DFT results

When RuPtNi2Si4 in Pm ((2+2) SL) is calculated with PET-OMat-S (machine-learned potential), the volume is 13 Å^3/atom.

When WGeSi in I4mm is calculated with SevenNet-l3i5 (machine-learned potential), the isotropic shear modulus μ (Hill approximation) is 94.17 GPa, the Hill Young's modulus EH is 246.6 GPa, the elastic stiffness constant C11 is 300.8 GPa, the elastic stiffness constant C12 is 235.0 GPa, the elastic stiffness constant C13 is 94.46 GPa and the elastic stiffness constant C33 is 494.8 GPa.

When MoSeTe in P-6m2 is calculated with optB88-vdW (remark: doubtful: it includes the strain energy of another functional's geometry), the formation enthalpy is -0.3 eV atom⁻¹.

We ran PW91 on ordered Zn0.25Cd0.25Hg0.5S in Pm ((1+1) SL) and found that its volume is 25 Å^3/atom.

We ran PBEsol on ordered Ta0.5Nb0.5C in P-6m2 and found that its DOS near EF (about ±0.4 eV) is 0.745 states/eV per atom.

We ran LDA on ZnMnSeS in P3m1 ((4+4) SL) and found that its magnetic moment per atom is 1.2 μB/atom.

When ordered Zr0.5Ti0.5MoN2 in Pmm2 ((1+1) SL) is calculated with PET-MAD-S 1.6 (machine-learned potential), the formation enthalpy is -1.1 eV atom⁻¹.

When a sheet of SbGaSe2S (two layers, parallel, Se over S) is calculated with LDA, the interlayer binding energy of the bilayer is 0.107 J m-2.

We ran WC on Ti2TaVMo2 in Imm2 ((1+1) SL) and found that its DOS near EF (about ±0.4 eV) is 0.874 states/eV per atom.

When an atomically thin sheet of PtS2 (parallel bilayer, S-on-Pt stacking) is calculated with HSE06@PBE, the computed band gap Eg is 2.0 eV.

When ordered W0.5Mo0.5Se2 in P-6m2 is calculated with rVV10, the volume is 21 Å^3/atom.

When HfZrSe2Te2 in Pm is calculated with LDA, the DOS near EF (about ±0.4 eV) is 0.240 states/eV per atom.

We ran r2SCAN on SrPdPt in P-4m2 ((2+2) SL) and found that its DOS near EF (about ±0.4 eV) is 0.480 states/eV per atom.

When zinc-blende AlAs in F-43m is calculated with GW (G₀W₀@PBE), the computed band gap Eg is 2.1 eV. In experiments on it, the band gap is 2.15 eV (zincblende, 298 K).

We ran PBE+D3(BJ) on an atomically thin sheet of VSSe (double layer, interlayer rotation 180°, Se at the V top site) and found that its DOS near EF (about ±0.2 eV) is 0.602 states/eV per atom, its spin polarization P close to the Fermi level is -0.33 % and its largest local spin magnetic moment μ_spin is 0.570 μB.

We ran r²SCAN+D3(BJ) on an atomically thin sheet of ordered In0.5Ga0.5S0.5Se0.5 (double layer, interlayer rotation 180°, Se at the Ga top site) (remark: doubtful) and found that its electron affinity χ is 4.5 eV.